TaNbPd (space group P4/nmm), (100) surface, 8.2 Å film / HSE06 / electronic DOS in a window of about ±0.2 eV centered on the Fermi energy: 0.593 states/eV per atom
Pd3Sn (space group I4/mmm), (100) surface, 4.1 Å film / r2SCAN+SOC / electronic DOS in a window of about ±0.2 eV centered on the Fermi energy: 0.525 states/eV per atom